First-principles data

Ti-Ta-Co-Al compound TiTaCoAl₃ in Amm2, No. 38 by GGA-PBE → magnetization M 0.13 Bohr magnetons per atom
gamma′-Fe₃PdN by LAK → magnetization M 1.79 Bohr magnetons per atom
Ni-Ag-Cu compound Ni₂AgCu in Fm3̄m, No. 225 by GGA-PBEsol → magnetization M 0.10 Bohr magnetons per atom
V2Se5 in P2/m, at 3 GPa by GGA-PBEsol → magnetization M 0.19 Bohr magnetons per atom
Fe₃C (iron carbide) in Pnma, No. 62, (100)-plane biaxial strain: -1.5% by GGA-PBEsol → magnetization M 1.28 Bohr magnetons per atom; vs measured: unstrained Fe3C (cementite, Pnma): saturation moment per atom = 1.2 μB (291 K, average per Fe atom at 18 C)
Fe₂Co₂N (iron cobalt nitride) in P4/mmm, No. 123, (001)-plane biaxial strain: -0.8% by GGA-PBE → magnetization M 1.58 Bohr magnetons per atom
RbFeCl₃ (rubidium iron chloride) in P6₃/mmc, No. 194, ε_biax = +2% in the (0001) plane, all other strains zero by HSEsol → magnetization M 0.80 Bohr magnetons per atom
Mg-Sc-V compound Mg₂ScV in Pmmm, No. 47, ferromagnetic by GGA-PBEsol → magnetization M 0.74 Bohr magnetons per atom
CrFeO₃ (chromium iron oxide) in R32, No. 155, ε_biax = +2.25% in the (112̄0) plane, all other strains zero by PW91 → magnetization M 0.00 Bohr magnetons per atom
Ru-Co compound RuCo₅ in P2/m, No. 10 by r²SCAN → magnetization M 1.70 Bohr magnetons per atom
Fe-Pt-Ni compound Fe₃PtNi₈ in Pmmm, No. 47, (100)-plane biaxial strain: -1.5% by GGA-PBEsol → magnetization M 1.17 Bohr magnetons per atom
CaMnAsBi in I4/mmm, No. 139, ε_biax = +4.5% in the (001) plane, all other strains zero by LDA → magnetization M 0.00 Bohr magnetons per atom
Cr-Ni-Al compound CrNi₁₅Al₄ in P4/mmm, No. 123 by GGA-PBE → magnetization M 0.05 Bohr magnetons per atom
TiVO₄ (titanium vanadium oxide) in P2₁/c, No. 14, (001)-plane biaxial strain: -0.5% by LDA → magnetization M 0.17 Bohr magnetons per atom
HfZrVSe₆ (hafnium zirconium vanadium selenide), sheet, under an in-plane biaxial strain of +2% by PW91 → magnetization M 0.23 Bohr magnetons per atom
SrEu₂BiSb₄ (strontium europium bismuth antimonide) in I4/mcm, No. 140 by PBE+U → magnetization M 1.79 Bohr magnetons per atom
CuZn₅O₆ (copper zinc oxide) in P3m1, No. 156 by vdW-DF-C09 → magnetization M 0.00 Bohr magnetons per atom
CsMoH₃ (cesium molybdenum hydride) in Pm3̄m, No. 221 by LAK → magnetization M 0.80 Bohr magnetons per atom
Ag-Pt-Ni compound Ag₂PtNi in P3m1, No. 156 by SCAN → magnetization M 0.29 Bohr magnetons per atom
HfVS₄ (hafnium vanadium sulfide) in P6̄m2, No. 187, (0001)-plane biaxial strain: +1.6% by LDA → magnetization M 0.10 Bohr magnetons per atom
MnNi₃O₄ (manganese nickel oxide) in P2/m, No. 10 by GGA-PBEsol → magnetization M 0.00 Bohr magnetons per atom
MnNiP2S6, sheet, -1% uniaxial strain along a shortest lattice vector by GGA-PBE → magnetization M 0.70 Bohr magnetons per atom
Cs₄K₂Co₂O₅ (cesium potassium cobalt oxide) in C2/m, No. 12 by r²SCAN → magnetization M 0.00 Bohr magnetons per atom
Mn₂Os₂O₉ (manganese osmium oxide) in Fdd2, No. 43 by PBE+U → magnetization M 0.00 Bohr magnetons per atom